First-principles data

Compound	System	Theory	Remark	H_rel (298 K, separated reactants as zero) [kJ mol⁻¹]
intermediate of the gas-phase abstraction MoO2I2 + SiCl3 → MoO2I + SiCl3I	doublet, with both the old and the new bonds	r2SCAN-D4//ωB97X-D3(BJ)	not checked against measurements	-41.2
reactant complex of the gas-phase reaction Ru(C6H6)(chd) + Si(O)(OSiH3)3 → Ru(cyclo[CH2CHCHCHCHCH])(C6H6) + Si(OH)(OSiH3)3	doublet; second reactant: a molecular model of a non-bridging oxygen, which is an Si-O radical; surface modeled: silica; chd: 1,3-cyclohexadiene	r2SCAN-D4//ωB97X-D3(BJ)	not checked against measurements	-205.6
the product complex of the gas-phase ligand exchange Pt(CH2CHCH2)2 + SiH2Cl2 → Pt(CH2CHCH2)Cl + SiH2ClCH2CHCH2	singlet	PW6B95-D3(BJ)//ωB97X-D3(BJ)	not checked against measurements	-36.4
the product complex of the gas-phase ligand exchange SiH2I2 + AlH3 → SiH3I + AlH2I	singlet	PBE0-D3(BJ)//ωB97X-D3(BJ)	not checked against measurements	-116.0
intermediate (INT) between the reactants OsO4 + BH3 and the addition product OsH(O)3(BH2O) in the gas phase	2S+1 = 1, both reactant-side and product-side bonds present	r2SCAN-D4//ωB97X-D3(BJ)	not checked against measurements	-48.2
intermediate of the gas-phase ligand exchange Ir(CH2CHCHCH2)Cp + AlH3 → IrH(CH2CHCHCH2) + AlH2Cp	2S+1 = 1, both reactant-side and product-side bonds present	PBE0-D3(BJ)//ωB97X-D3(BJ)	not checked against measurements	-104.3
reactant complex of the gas-phase reaction HfCpCl3 + Si(OH)(OSiH3)3 → Hf(OSi(OSiH3)3)CpCl2 + HCl	singlet; second reactant: a molecular model of a lone silanol; surface modeled: silica	ωB97M-V//ωB97X-D3(BJ)	not checked against measurements	-65.3
reactant complex of the gas-phase reaction Ru(chd)(CO)2 + Si(OH)3(Si(OH)3) → Ru(Si(OH)3)2(chd)(CO)2	singlet; second reactant: a molecular model of an oxygen vacancy, which is an Si-Si bond; surface modeled: silica; chd: 1,3-cyclohexadiene	PW6B95-D3(BJ)//ωB97X-D3(BJ)	not checked against measurements	-67.7
intermediate of the gas-phase reaction Si(CH3)2(N(CH3)2)2 + Si(NH2)4 → Si(CH3)2(NH2)(N(CH3)2) + Si(NH2)3(N(CH3)2)	singlet, with both the old and the new bonds; second reactant: a molecular model of an amino group; surface modeled: silicon nitride	PBE0-D3(BJ)//ωB97X-D3(BJ)	not checked against measurements	99.8
entrance-channel complex of the gas-phase RhCl3 + Al(C2H5)3 → Rh(C2H5)Cl2 + Al(C2H5)2Cl exchange reaction	S = 0	PBE0-D3(BJ)//ωB97X-D3(BJ)	not checked against measurements; a ground state's spin is unsure	-133.5
reactant complex (RC) for the insertion reaction Al(CH3)2Cl + SiCl2 → Al(SiCl3)(CH3)2 in the gas phase	S = 0	PBE0-D3(BJ)//ωB97X-D3(BJ)	not checked against measurements	-91.0
product-side complex on the gas-phase ligand-exchange pathway from WCl6 + AlI3 to WCl5I + AlClI2	S = 0	PW6B95-D3(BJ)//ωB97X-D3(BJ)	not checked against measurements	-68.1
gas-phase complex formed between MoOCl4 and NH3 prior to the addition step that gives Mo(NH2)(OH)Cl4	S = 0	ωB97M-V//ωB97X-D3(BJ)	not checked against measurements	-59.6
the product complex of the gas-phase ligand exchange Ni(CH2CHCH2)Cp + Si2H6 → NiHCp + CH2CHCH2SiH2SiH3	singlet	r2SCAN-D4//ωB97X-D3(BJ)	not checked against measurements	-49.6
precursor complex for the gas-phase reaction between MoOF4 and Si(OH)(CH3)(OSiH3)2 giving Mo(OSi(CH3)(OSiH3)2)(OH)F4	singlet; second reactant: a molecular model of a silanol beside a methyl; surface modeled: a low-k organosilicate	PW6B95-D3(BJ)//ωB97X-D3(BJ)	not checked against measurements	-77.6
reactant complex (RC) for the abstraction In(CH3)3(g) + OH(g) → In(CH2)(CH3)2(g) + H2O(g)	spin multiplicity 2	PW6B95-D3(BJ)//ωB97X-D3(BJ)	not checked against measurements	-141.5
gas-phase complex formed between WOF4 and CH3OH prior to the addition step that gives W(CH3O)(OH)F4	S = 0	r2SCAN-D4//ωB97X-D3(BJ)	not checked against measurements	-44.7
gas-phase ligand-exchange intermediate (reactants TiF4 + AlH(CH3)2, products TiHF3 + Al(CH3)2F)	2S+1 = 1, both reactant-side and product-side bonds present	PW6B95-D3(BJ)//ωB97X-D3(BJ)	not checked against measurements	-100.4
the product complex of the gas-phase reaction Hf(CH3O)(MeCp)2(CH3) + SiH3OH → Hf(OSiH3)(MeCp)2(CH3) + CH3OH	singlet; second reactant: a molecular model of a lone silanol, in its smallest model; surface modeled: silica	PBE0-D3(BJ)//ωB97X-D3(BJ)	not checked against measurements	-56.6
reactant complex of the gas-phase abstraction Rh(C2H4)2(acac) + OH → Rh(CH3C(O)CHC(CH2)O)(C2H4)2 + H2O	doublet; acac: acetylacetonate	ωB97M-V//ωB97X-D3(BJ)	not checked against measurements	-108.8
the reactant complex of the gas-phase reaction CoCp(CO) + Si(OH)2(OSiH3)2 → CoH(OSi(OH)(OSiH3)2)Cp(CO)	triplet; second reactant: a molecular model of a geminal silanol; surface modeled: silica	PBE0-D3(BJ)//ωB97X-D3(BJ)	not checked against measurements	-40.1
Al(CH3)2Cl···SiH2Cl2 precursor complex on the gas-phase silylation pathway to Al(SiHCl2)(CH3)Cl + CH4	S = 0	ωB97M-V//ωB97X-D3(BJ)	not checked against measurements	-32.6
reactant complex of the gas-phase abstraction WH2Cp2 + NH2 → WHCp2 + NH3	spin multiplicity 2	PBE0-D3(BJ)//ωB97X-D3(BJ)	not checked against measurements; strong spin-orbit coupling is left out	-15.5
an intermediate of the gas-phase ligand exchange Al(C2H5)3 + Al(CH3)3 → Al(C2H5)2(CH3) + Al(C2H5)(CH3)2	singlet, with both the old and the new bonds	ωB97M-V//ωB97X-D3(BJ)	not checked against measurements	-90.1